amorphous In-Ga-Zn oxide (In:Ga:Zn = 2:3:1), Ga atom (bonded to 4 O; 2.49 Å from the defect) at interstitial H (charge -1; as a hydroxyl; nearest metals Ga at 2.4 Å, Ga at 2.5 Å, In at 2.6 Å, Ga at 2.8 Å and In at 3.2 Å) by HSE06 on r2SCAN geometries (remark: such values missed their lab check; a learned potential made the glass; the structure isn't a minimum in HSE06; metals trap two of the electrons, and in HSE06 such forms are almost never as stable as charge +1) => quadrupole coupling C_Q of ⁷¹Ga 24.6 MHz
gaseous SeOCl, name: chlorooxoselenium by G0W0@ωB97X-D3(BJ)//ωB97X-D3(BJ) (remark: not checked against measurements) => binding energy of occupied level 1 (counted from the highest, with levels of like energy grouped) 9.7 eV, binding energy of occupied level 2 (counted from the highest, with levels of like energy grouped) 11.5 eV, binding energy of occupied level 3 (counted from the highest, with levels of like energy grouped) 11.8 eV, binding energy of occupied level 4 (counted from the highest, with levels of like energy grouped) 11.9 eV, binding energy of occupied level 5 (counted from the highest, with levels of like energy grouped) 12.3 eV, binding energy of occupied level 6 (counted from the highest, with levels of like energy grouped) 12.7 eV
rock salt MgO, (Na_Mg–Ti_Mg) defect complex, charge -1, spin 1, about C2v symmetry, nucleus: Na with 6 O at 2.21 to 2.23 Å, part of the defect, 2.96 Å from the atom with the most spin by r2SCAN on HSE06 geometries (remark: the isotropic part lacks core polarization) => isotropic ²³Na hyperfine coupling a -0.17 MHz, axial ²³Na hyperfine coupling b (A∥ = a + 2b) 0.74 MHz
clean AlN(10-10) slab, surface Al atom (bonded to 3 N, and to N of the adsorbate; 0.1 Å below the adsorbate-free surface's top heavy atom; one of 2 alike) beside intact adsorbed N2H4, coverage 1.08 per nm² by HSE06 ΔSCF on r2SCAN+rVV10 geometries (remark: its lab check passed, but had no case like this) => core-level Al 2p3/2 binding-energy shift (relative to the substrate's own line) 0.53 eV
coherent epitaxial Si0.5Ge0.5 film on Si(001), interstitial H (charge -1; 7.5 Å into the Si0.5Ge0.5 from the interface; nearest its centre are H at 0.0 Å, Si at 1.6 Å and Si at 2.3 Å) in a stack by PBEsol on HSE06 geometries (remark: atoms' shifts narrowly missed their lab check; one small model of the interface) => initial-state Si 2p binding-energy shift caused by the defect (one atom 2.7 Å from the defect's centre) -0.33 eV, initial-state Ge 2p binding-energy shift caused by the defect (one atom 2.8 Å from the defect's centre) -0.22 eV, initial-state Si 2p binding-energy shift caused by the defect (one atom 2.8 Å from the defect's centre) -0.19 eV, initial-state Si 2p binding-energy shift caused by the defect (one atom 3.0 Å from the defect's centre) -0.17 eV, initial-state Ge 2p binding-energy shift caused by the defect (one atom 4.2 Å from the defect's centre) -0.55 eV, initial-state Ge 2p binding-energy shift caused by the defect (mean over 2 atoms 4.4 Å from the defect's centre) -0.17 eV
TiCl4/SiH3CH3 process 5 TiCl4 (gas) + 13 SiH3CH3 (gas) -> Ti5Si3 (solid) + 10 SiCl2 (gas) + 13 H2 (gas) + 13 CH4 (gas) by RPBE//rev-vdW-DF2 (remark: this method missed its lab check, putting depositions too far uphill) => electronic reaction energy 12.26 eV, reaction free energy with each gas at 1 bar (200 °C) 1.73 eV, reaction free energy with each gas at 1 bar (300 °C) -0.40 eV, reaction free energy with each gas at 1 bar (400 °C) -2.52 eV
HfSiO4 in the amorphous state, reaction Hf-O + HBr → Hf-Br + H-O of one molecule with one Hf-O bond, at one 2.01 Å bond picked for a low transition state, with the attacked Hf bonded to 6 O, and the leaving O to 1 Si and 1 Hf at an angle of 103° to the bond by PBE0-D3(BJ) on r2SCAN+rVV10 geometries (remark: the same calculation in r2SCAN+rVV10 missed its lab check on reaction energies; a learned potential made the glass; other bonds change too; the search is unsure in glasses with a metal; the molecule falls apart with no barrier; the attacked bond doesn't fully break) => reaction energy (from the free gas and the empty glass, negative if favourable) -0.81 eV
monoclinic HfO2, (Si_Hf–Si_Hf) defect complex, net spin 0 μB at charge -2 and 1 μB at charge -3, in a metastable form at charge -2 by r²SCAN (remark: a lower electronic state was found; one charge is never the lowest (negative U); the pair isn't bound at some charges; one vibration describes it poorly; one charge would lose its carrier to a band; from an extrapolated curve; such values missed their lab check) => Huang Rhys factor (charge -3, from the geometry of charge -2) 58
elementary step SiH3CH3* → SiH2CH3* + H* on the Si termination of CoSi2(111) at 5.4 nm⁻² Co precoverage, 1.12 nm² cell by harmonic transition-state theory on RPBE//rev-vdW-DF2 (remark: the saddle has no imaginary mode on a rigid slab) => log10 of the backward rate constant in s⁻¹ (300 °C, per site at unit coverages) 8.5, log10 of the reaction probability per collision from the gas (300 °C) 0.0
gallium zinc oxide (amorphous, 5 Ga per 1 Zn), O atom (bonded to 3 Ga; 3.87 Å from the defect) at an O vacancy (charge +2; the missing O was bonded to 4 Ga; nearest metals Ga at 2.0 Å, Ga at 2.1 Å, Ga at 2.3 Å, Ga at 2.4 Å and Ga at 3.6 Å) by HSE06 on r2SCAN geometries (remark: such values missed their lab check; a learned potential made the glass) => quadrupole coupling C_Q of ¹⁷O 5.98 MHz
H-terminated GaN(000-1), neutral Ca atom on Ga's site, H on three top atoms in four, 1.05 nm² cell by RPBE//r2SCAN+rVV10 (remark: r2SCAN+rVV10 missed its lab check; may include the trapping of the dopant's carrier; the polar slab has an unscreened field) => segregation energy from the sixth atomic layer to the second atomic layer (negative if favourable) -0.65 eV
gas-phase silylation Co(EtCp)2 + SiH4 → Co(EtCp)(SiH3) + EtCpH, EtCpH: 1-ethylcyclopentadiene by ωB97M-V//ωB97X-D3(BJ) (remark: not checked against measurements) => reaction enthalpy at 298 K 141.0 kJ/mol, Gibbs energy of reaction at 100 °C and 1 bar 110.6 kJ/mol, Gibbs energy of reaction at 200 °C and 1 bar 103.2 kJ/mol, Gibbs energy of reaction at 300 °C and 1 bar 95.9 kJ/mol, Gibbs energy of reaction at 400 °C and 1 bar 88.8 kJ/mol